With LAK on r2SCAN geometries, we obtain for an O atom (bonded to 4 In; 2.75 Å from the defect) at interstitial H (charge -1; as H on metal; nearest metals In at 1.8 Å, In at 2.6 Å, In at 2.7 Å, In at 3.0 Å and In at 3.1 Å) in amorphous oxide of In and Zn in the atomic ratio 5:1 (remark: such values missed their lab check; a learned potential made the glass; usually not the lowest form at this charge) a C_Q(¹⁷O) of 3.49 MHz. With LAK on r2SCAN geometries, we obtain for an O atom (bonded to 3 Ga; 2.67 Å from the defect) (the higher in coupling of 2 such) at an O vacancy holding two H (charge 0; as two H on metals; the missing O was bonded to 3 Ga; nearest metals Ga at 1.8 Å, Ga at 1.8 Å, Ga at 2.5 Å, Ga at 3.1 Å and Ga at 3.5 Å) in Ga$_2$O$_3$ with an amorphous structure (remark: such values missed their lab check; a learned potential made the glass) a C_Q(¹⁷O) of 5.32 MHz. With r²SCAN, we obtain for an O atom (bonded to 1 In and 2 Zn; 2.92 Å from the defect) at interstitial H (charge -1; as H on metal; nearest metals Ga at 1.6 Å, In at 2.2 Å, Zn at 3.5 Å, Zn at 3.8 Å and In at 4.0 Å) in underdense amorphous InGaZnO$_4$ of density 4.75 g/cm³ (remark: such values missed their lab check; a learned potential made the glass; usually not the lowest form at this charge) a C_Q(¹⁷O) of 3.01 MHz and a η$_Q$ of 0.71. Calculations on an O atom (bonded to 4 In at 2.07 to 2.54 Å) in amorphous In-Ga-Zn oxide (In:Ga:Zn = 5:1:6) (defect-free, quenched sample 1) with r²SCAN (remark: such values missed their lab check; a learned potential made the glass) yield a C_Q(¹⁷O) of 3.68 MHz and a η$_Q$ of 0.17. Calculations on an O atom (bonded to 1 In and 3 Zn at 2.01 to 2.11 Å) in amorphous oxide with a metal composition of In:Ga:Zn = 3:1:2 (undefected host, quenched structure no. 6) with r2SCAN with semicore states (remark: such values missed their lab check; a learned potential made the glass) yield a C_Q(¹⁷O) of -2.01 MHz. With r²SCAN, we obtain for an O atom (bonded to 2 In and 1 Zn; 3.27 Å from the defect) at interstitial H (charge +1; as a hydroxyl; nearest metals Zn at 2.4 Å, In at 2.4 Å, In at 2.7 Å, In at 2.8 Å and In at 3.0 Å) in amorphous oxide with a metal composition of In:Ga:Zn = 4:2:3 (remark: such values missed their lab check; a learned potential made the glass) a C_Q(¹⁷O) of 4.85 MHz and a η$_Q$ of 0.37. With r²SCAN, we obtain for an O atom (bonded to 2 In and 2 Zn; 3.35 Å from the defect) at interstitial H (charge -1; as a hydroxyl; nearest metals Zn at 2.5 Å, Zn at 2.5 Å, Zn at 2.6 Å, In at 2.6 Å and In at 2.6 Å) in amorphous oxide of In and Zn in the atomic ratio 1:1 (remark: such values missed their lab check; a learned potential made the glass; metals trap two of the electrons, and in HSE06 such forms are almost never as stable as charge +1) a C_Q(¹⁷O) of 1.65 MHz and a η$_Q$ of 0.75. With r²SCAN, we obtain for an O atom (bonded to 3 In and 1 Ga; 2.16 Å from the defect) at interstitial H (charge -1; as H on metal; nearest metals In at 1.8 Å, In at 2.2 Å, Ga at 2.3 Å, In at 2.6 Å and Ga at 3.5 Å) in amorphous In-Ga oxide (In:Ga = 2:1) (remark: such values missed their lab check; a learned potential made the glass; usually not the lowest form at this charge) a C_Q(¹⁷O) of -2.32 MHz and a η$_Q$ of 0.68. Calculations on an O atom (bonded to 1 In and 2 Ga; 3.56 Å from the defect) at an O vacancy (charge 0; the missing O was bonded to 3 In and 1 Ga; nearest metals In at 1.5 Å, In at 1.9 Å, Ga at 2.4 Å, In at 2.8 Å and Zn at 3.2 Å) in amorphous oxide with a metal composition of In:Ga:Zn = 2:1:1 with r²SCAN (remark: such values missed their lab check; a learned potential made the glass; includes a lasting rearrangement of the glass) yield a C_Q(¹⁷O) of 3.66 MHz and a η$_Q$ of 0.44. Calculations on an O atom (bonded to 1 In and 3 Zn; 2.87 Å from the defect) at interstitial H (charge -1; as H on metal; nearest metals Zn at 1.6 Å, Zn at 1.8 Å, Zn at 1.8 Å, Zn at 2.5 Å and Zn at 3.3 Å) in amorphous In-Zn oxide (In:Zn = 1:3) with r²SCAN (remark: such values missed their lab check; a learned potential made the glass; usually not the lowest form at this charge) yield a C_Q(¹⁷O) of 3.24 MHz and a η$_Q$ of 0.56. Calculations on an O atom (bonded to 3 In at 2.07 to 2.08 Å) in amorphous oxide with a metal composition of In:Ga:Zn = 3:1:1 (undefected host, quenched structure no. 2) with r2SCAN with semicore states (remark: such values missed their lab check; a learned potential made the glass) yield a C_Q(¹⁷O) of 5.03 MHz. With HSE06 on r2SCAN geometries, we obtain for an O atom (bonded to 2 Ga at 1.81 to 1.82 Å) in amorphous oxide with a metal composition of In:Ga:Zn = 1:3:2 (undefected host, quenched structure no. 5) (remark: such values missed their lab check; a learned potential made the glass; the sign means little, as η is near 1) a C_Q(¹⁷O) of -5.37 MHz. With LAK on r2SCAN geometries, we obtain for an O atom (bonded to 4 In; 3.37 Å from the defect) at an O vacancy holding one H (charge +1; as H on metal; the missing O was bonded to 4 In; nearest metals In at 2.2 Å, In at 2.2 Å, In at 2.4 Å, In at 2.6 Å and In at 3.6 Å) in In$_2$O$_3$ with an amorphous structure (remark: such values missed their lab check; a learned potential made the glass; includes a lasting rearrangement of the glass) a C_Q(¹⁷O) of -1.75 MHz. With r²SCAN, we obtain for an O atom (neighbours Ga at 1.92 Å (which has 4 O), Ga at 1.98 Å (4 O), Zn at 2.06 Å (4 O), Zn at 2.09 Å (4 O); 1.46 Å from the defect) at an O vacancy (charge +2; the missing O was bonded to 1 In, 1 Ga and 2 Zn; nearest metals Zn at 1.7 Å, Zn at 2.1 Å, Ga at 2.3 Å, In at 2.7 Å and Zn at 3.1 Å) in amorphous oxide with a metal composition of In:Ga:Zn = 1:1:4 (remark: such values missed their lab check; a learned potential made the glass) a C_Q(¹⁷O) of 2.14 MHz and a η$_Q$ of 0.70. Calculations on an O atom (bonded to 4 Ga at 1.87 to 2.09 Å) in amorphous oxide of In and Ga in the atomic ratio 1:5 (undefected host, quenched structure no. 2) with HSE06 on r2SCAN geometries (remark: such values missed their lab check; a learned potential made the glass) yield a C_Q(¹⁷O) of 2.37 MHz. With LAK on r2SCAN geometries, we obtain for an O atom (neighbours In at 2.10 Å (which has 5 O), In at 2.12 Å (5 O), In at 2.12 Å (5 O), In at 2.52 Å (6 O); 2.74 Å from the defect) at an O vacancy (charge +2; the missing O was bonded to 3 In and 1 Zn; nearest metals In at 2.3 Å, In at 2.4 Å, In at 2.4 Å, Zn at 2.7 Å and Ga at 3.6 Å) in amorphous oxide with a metal composition of In:Ga:Zn = 4:1:1 (remark: such values missed their lab check; a learned potential made the glass; includes a lasting rearrangement of the glass) a C_Q(¹⁷O) of 2.77 MHz and a η$_Q$ of 0.81. Calculations on an O atom (bonded to 2 In and 2 Zn; 3.66 Å from the defect) at an O vacancy (charge 0; the missing O was bonded to 3 In and 1 Zn; nearest metals In at 1.8 Å, Zn at 1.8 Å, In at 2.2 Å, In at 2.9 Å and Zn at 3.7 Å) in amorphous oxide with a metal composition of In:Ga:Zn = 1:1:2 with LAK on r2SCAN geometries (remark: such values missed their lab check; a learned potential made the glass) yield a C_Q(¹⁷O) of 1.96 MHz. With HSE06 on r2SCAN geometries, we obtain for an O atom (bonded to 3 In at 2.10 to 2.15 Å) (the higher in coupling of 2 such) in amorphous oxide with a metal composition of In:Ga:Zn = 10:1:1 (undefected host, quenched structure no. 2) (remark: such values missed their lab check; a learned potential made the glass) a C_Q(¹⁷O) of 5.23 MHz.